First-principles data

Task: estimate the PBEsol result for Co4UB in P6/mmm, No. 191 (remark: doubtful).
Answer: electronic DOS in a window of about ±0.4 eV centered on the Fermi energy 1.220 states/eV per atom, spin polarisation of the electronic states near the Fermi level -31.80 % and largest atomic spin magnetic moment 1.092 μ_B

Task: estimate the HSE12s result for AlGa3P3Sb in Pmm2, No. 25.
Answer: calculated max. energy gap near EF 1.412 eV and calculated E_LUMO − E_HOMO 1.412 eV

Q: What does HSE06 give for a Pb substitutional on Si in C54 titanium disilicide (1 in 24)?
A: The electronic DOS in a window of about ±0.4 eV centered on the Fermi energy is 0.287 states/eV per atom.

Q: What does PBEsol give for a Fe substitutional on Ir (site 1 of 3) in AlIr5 in Cmmm, No. 65 (1 in 30)?
A: The energy of substitution is 0.27 eV.

Q: What does optB88-vdW give for a Sb substitutional on Pt in sudovikovite (platinum(IV) selenide) (1 in 9)?
A: The electronic DOS in a window of about ±0.4 eV centered on the Fermi energy is 0.273 states/eV per atom.

Q: What does r2SCAN give for a neutral vacant Se site (next to 1 Ag and 3 Cd) in GaCd2AgSe4 in Cm, No. 8 (32-atom cell)?
A: The mean outward relaxation of the nearest neighbours around the defect is -0.652 Å and the maximum host-atom displacement Δr_max is 1.229 Å.

Q: What does r2SCAN give for a neutral vacant Ni site (site 4 of 5) in ZnNi14Ta in P4/mmm, No. 123 (32-atom cell)?
A: The electronic DOS in a window of about ±0.4 eV centered on the Fermi energy is 0.974 states/eV per atom, the spin polarisation of the electronic states near the Fermi level is -63.52 %, the net μ_spin per cell is 13.27 μ_B and the largest atomic spin magnetic moment is 0.914 μ_B.

Task: estimate the PBEsol result for a Sr substitutional on Ba in SnGa4Pd3Ba2 in C222, No. 21 (1 in 6).
Answer: electronic DOS in a window of about ±0.4 eV centered on the Fermi energy 0.502 states/eV per atom

Task: estimate the r2SCAN result for a Ni substitutional on Cu in CuYBC in P4/nmm, No. 129 (1 in 8).
Answer: a-axis length 3.575 Å, cell parameter along the c axis 7.847 Å, average distance from the dopant site to its 4 nearest neighbors 2.134 Å and relative variation of the volume per atom -0.455 %

Task: estimate the LDA result for the (100) facet of Rh4Cr3 in I4/mmm, No. 139 (5.3 Å film) (remark: doubtful: the cells may differ in a second way, such as a distortion that only some of them made, so their differences needn't come from the stated change).
Answer: electron work function 4.83 eV

Q: What does PET-MAD-S 1.6 (machine-learned potential) give for Cs2TeCl4Br2 in I4/mmm, No. 139?
A: The volume is 34.2 Å³ per atom.

Task: estimate the HSE06 result for a B substitutional on N (site 4 of 4) in Nb4Ta3N7 in I4/mmm, No. 139 (14.3% B).
Answer: electronic DOS in a window of about ±0.4 eV centered on the Fermi energy 0.321 states/eV per atom

Task: estimate the vdW-DF3-opt1 result for a neutral Nb-on-Te antisite in Nb3Te2 in I4/mmm, No. 139 (25-atom cell).
Answer: electronic DOS in a window of about ±0.4 eV centered on the Fermi energy 0.681 states/eV per atom

Q: What does RPA@r2SCAN give for PdPtIn2 in P4/mmm?
A: The mixing energy relative to PdIn and PtIn in the Pm-3m structure is -0.437 meV/atom.

Q: What does r2SCAN give for the (110) facet of Pd4RhY5 in P4/mmm, No. 123 (7.3 Å film)?
A: The calculated Eg is 0.00 eV.

Q: What does r2SCAN0 give for a Si substitutional on As in Cd2Ge2P3As in C2, No. 5 (1 in 4)?
A: The calculated E_LUMO − E_HOMO is 1.187 eV, the net μ_spin per cell is 1 μ_B and the largest atomic spin magnetic moment is 0.202 μ_B.

Q: What does r2SCAN+SOC give for the (100) facet of ZnCu2Y in Pnma, No. 62 (3.4 Å film)?
A: The calculated Eg is 0.00 eV.

Task: estimate the LDA result for the (100) facet of Al2Zn2Mg in I4/mmm, No. 139 (7.7 Å film) (remark: doubtful: it includes the strain energy of another functional's geometry).
Answer: specific surface energy 1.15 J/m^2

Task: estimate the SG4 result for the (010) facet of AlIn2F6 in C2/m, No. 12 (7.2 Å film) (remark: doubtful: it includes the strain energy of another functional's geometry).
Answer: specific surface energy 0.16 J/m^2

Task: estimate the HSE06 result for the (010) surface of MgBeSe2 in Cm (9.6 Å film).
Answer: calculated Eg 3.58 eV

Task: estimate the r2SCAN+D3(BJ) result for SnGeSb4Te8 in Pm, No. 6 (remark: doubtful: it includes the strain energy of another functional's geometry).
Answer: ΔHf -0.11 eV atom⁻¹

Task: estimate the GAM result for the (100) facet of SnAg in I4/m, No. 87 (5.3 Å film).
Answer: electron work function 4.17 eV

Task: estimate the HSE12s result for the (11-20) facet of KCs2I3 in P-3m1, No. 164 (7.9 Å film).
Answer: calculated Eg 4.16 eV

Q: What does HSE06 give for the (11-20) facet of Hf4C2SiGe in P-6m2, No. 187 (4.9 Å film) (remark: doubtful: it includes the strain energy of another functional's geometry)?
A: The specific surface energy is 2.39 J/m^2.

Q: What does HSE06 give for GeSi8C3 in Pmm2?
A: The electronic DOS in a window of about ±0.4 eV centered on the Fermi energy is 0.050 states/eV per atom.

Task: estimate the TM result for TiHf3S3Se5 in Pm, No. 6 (remark: doubtful: it includes the strain energy of another functional's geometry).
Answer: ΔHf -1.43 eV atom⁻¹

Q: What does PBEsol give for the (100) facet of CuRhMg4 in I422, No. 97 (9.5 Å film)?
A: The electronic DOS in a window of about ±0.2 eV centered on the Fermi energy is 0.413 states/eV per atom.

Task: estimate the HSE12s result for the (100) facet of W5NbTa2 in I4/mmm, No. 139 (6.8 Å film).
Answer: calculated Eg 0.00 eV

Q: What does PBEsol give for Ta substituting for Zn in wurtzite ZnSe in P63mc (12.5% Ta)?
A: The net μ_spin per cell is 2.907 μ_B and the largest atomic spin magnetic moment is 1.353 μ_B.

Q: What does HSE06 give for CuSiO3 (copper(II) metasilicate) in Pmma, No. 51 (remark: not the ground state)?
A: The calculated E_LUMO − E_HOMO is 3.804 eV and the largest atomic spin magnetic moment is 0.777 μ_B.

Task: estimate the PBEsol result for a neutral Al-on-Rh antisite in AlCuPdRh in F-43m, No. 216 (32-atom cell).
Answer: electronic DOS in a window of about ±0.4 eV centered on the Fermi energy 0.317 states/eV per atom

Q: What does HSE06+D3 give for an ultrathin sheet of ZrSSe in P2/m, No. 10 (1 layer)?
A: The calculated smallest valence-to-conduction band gap at the same k-point is 1.456 eV.